First-principles data

BaPb<sub>2</sub>S<sub>3</sub> (P-3m1); AM05; theoretical lowest direct band-gap energy E<sub>dir</sub> 1.161 eV
Sn2Ge2SeSTe2 (Pm), +1.5% biaxial strain in the (001) plane; HSEsol (remark: doubtful: the step to a band edge, which was taken from another method's bands, may not hold here); theoretical lowest direct band-gap energy E<sub>dir</sub> 0.634 eV
WMoSe<sub>2</sub>Te<sub>2</sub> (P3m1), +6.75% shear strain between [11-20] and [0001]; HSE06@PBE; theoretical lowest direct band-gap energy E<sub>dir</sub> 1.757 eV
InGaSeTe (R3m), +1.5% biaxial strain in the (0001) plane; B3LYP (remark: doubtful: the step to a band edge, which was taken from another method's bands, may not hold here); theoretical lowest direct band-gap energy E<sub>dir</sub> 0.366 eV